Task: estimate the DFT-PBEsol result for W on Co's site next to a vacancy of Co in fluorite-type CoSi2 (Fm-3m) (in the lowest form on its migration path) (remark: not checked against measurements).
Answer: relaxation volume 5.8 Å³

Q: What does LAK on r²SCAN geometries give for an O atom (bonded to 2 In, 1 Ga and 1 Zn; 3.16 Å from the defect) at interstitial H (charge -1; as a hydroxyl; nearest metals Zn at 2.5 Å, Ga at 2.5 Å, Zn at 2.5 Å, In at 2.6 Å and In at 2.8 Å) in amorphous In-Ga-Zn oxide (In:Ga:Zn = 3:1:1) (remark: such values missed their lab check; a learned potential made the glass; it may ionize in a larger cell; metals trap two of the electrons, and in HSE06 such forms are almost never as stable as charge +1; includes a lasting rearrangement of the glass)?
A: The quadrupole coupling C_Q of ¹⁷O is 1.46 MHz.

Task: estimate the PBEsol on HSE06 geometries result for Ti incorporated on the Hf sublattice complexed with a missing O atom in monoclinic HfO2 (charge 0, spin 1, on the O site with 3 Hf at a mean 2.08 Å, about C1 symmetry, nucleus: Ti with 6 O at 2.04 to 2.26 Å, part of the defect and with the most spin) (remark: transition-metal guests' couplings missed their lab check; the orbital term is left out, and may be large).
Answer: axial ⁴⁷Ti hyperfine coupling b (A∥ = a + 2b) 7.13 MHz

Q: What does r²SCAN+rVV10 give for Pca2₁ HfO2 with 6.25% Ce on the cation sites ((111)-oriented film, ε = -3% (biaxial), one Hf30Ce2O64 special quasirandom structure, monodomain, x1 along the long cell axis, x3 along P referenced to fluorite) (remark: not checked against measurements)?
A: The piezoelectric constant d33,f of a clamped film (along its normal) is -3.97 pm/V.

Q: What does r²SCAN + T-matrix and Boltzmann transport give for Mn on Al's site in wurtzite AlN (P63mc) (charge +2, 2 unpaired electrons, no free-carrier scattering, averaged over directions) (remark: this method missed its lab check on dopants that give free carriers; the defect's scattering is probably a little low; leaves out scattering by the defect's spin or reorientation)?
A: The lattice thermal conductivity at 300 K (1e17 defects/cm³) is 344 W/(m K), the lattice thermal conductivity at 300 K (1e18 defects/cm³) is 340 W/(m K), the lattice thermal conductivity at 300 K (1e19 defects/cm³) is 309 W/(m K), the lattice thermal conductivity at 300 K (1e20 defects/cm³) is 193 W/(m K) and the lattice thermal conductivity at 300 K (1e21 defects/cm³) is 78.0 W/(m K).

Task: estimate the transition-state theory on rev-vdW-DF2//r²SCAN+rVV10 result for the reaction SiCl4 → SiCl3* + Cl* (dissociative adsorption) on bare Si(100), with buckled dimers (p(2×2)) (cell area 1.18 nm²) (remark: r2SCAN+rVV10 missed its lab check on barriers).
Answer: log10 of the rate of crossing the barrier in s⁻¹ (from the gas at 1 Torr, per free site, 300 °C) 4.3, log10 of the rate of crossing the barrier in s⁻¹ (from the gas at 1 Torr, per free site, 400 °C) 3.9, log10 of the rate constant of crossing the barrier in s⁻¹ (from the adsorbed state, 100 °C) 10.8, log10 of the rate constant of crossing the barrier in s⁻¹ (from the adsorbed state, 200 °C) 11.1, log10 of the rate constant of crossing the barrier in s⁻¹ (from the adsorbed state, 300 °C) 11.3 and log10 of the rate constant of crossing the barrier in s⁻¹ (from the adsorbed state, 400 °C) 11.5

Task: estimate the optB88-vdW//rev-vdW-DF2 result for the reaction 8 Al(C2H5)3(g) + RuCl2(CO)3(g) → RuAl6(s) + 2 AlCl(g) + 12 C2H4(g) + 12 C2H6(g) + 3 CO(g) (remark: this method missed its lab check, putting depositions too far uphill).
Answer: electronic reaction energy 3.11 eV, reaction free energy with each gas at 1 bar (200 °C) -9.67 eV, reaction free energy with each gas at 1 bar (300 °C) -12.15 eV and reaction free energy with each gas at 1 bar (400 °C) -14.56 eV

Task: estimate the transition-state theory on CCSD(T)//PBE0-D3(BJ) result for the gas-phase reaction SiEtCl3 → SiHCl3 + C2H4 (remark: not checked against measurements).
Answer: log10 of the high-pressure rate constant in s⁻¹ (200 °C) -27.0, log10 of the high-pressure rate constant in s⁻¹ (300 °C) -20.1 and log10 of the high-pressure rate constant in s⁻¹ (400 °C) -15.2

Task: estimate the r²SCAN+rVV10 result for the reaction Mo(CO)6 → MoC6O6(NH2)* (in which the surface's Si-N bond parts, with what it took from the surface in brackets) at a full inhibitor layer of butyltrihydroxysilane (bound by Si(nBu)(OH)3 + NH2* → SiC4H11O3* + NH3; 3.4 per nm²) on amorphous Si3N4 with surface densities of 4.3 NH2 and 4.3 NH per nm² (surface cell area 1.16 nm²) (remark: not checked against measurements; from a constrained structure, not a true saddle; its edge-sharing tetrahedra may be unusually reactive; one patch of a glass that a learned potential made; the slab has a lower form).
Answer: transition-state energy (relative to the separated reactants) 3.75 eV, activation barrier (from the adsorbed state) 4.24 eV and shift of the transition-state energy by the inhibitor (inhibited less uninhibited surface, each at its best site) 2.76 eV

Q: What does ωB97M-V//ωB97X-D3(BJ) give for the gas-phase dissociation GaMe3(CO)⁻ → GaMe3⁻ + CO (remark: not checked against measurements)?
A: The dissociation energy at 0 K is 0.69 eV.

Q: What does rev-vdW-DF2 give for the elementary step Al(CH3CH(CH2)CH3)2F* → Al(CH3CH(CH2)CH3)2* + F* over the Al–Ni-terminated (110) surface of NiAl (remark: this method missed its lab check; no saddle was found on the path; the top lies below the separated reactants or products)?
A: The energy of the proposed path's top above the adsorbed reactant is 0.56 eV and the energy of the proposed path's top relative to the gas-phase reactant is -1.17 eV.

Q: What does DFT-r2SCAN give for H_i at the Al3Sc(111)/TiN(111) CSL interface (Ti-terminated TiN) (most favorable segregation site, 1 solute per 0.87 nm², supercell with 1:4 surface cells, rotation angle 0°, in-plane strains in TiN of -3.4% and -3.4%) (remark: an idealized interface, with no sites tried inside the TiN)?
A: The shortest H-Ti distance from the solute is 1.85 Å, the shortest H-Sc distance from the solute is 1.86 Å, the shortest H-N distance from the solute is 2.54 Å, the Bader charge of the H solute is -0.77 e and the Voronoi volume of the H solute is 9.6 Å³.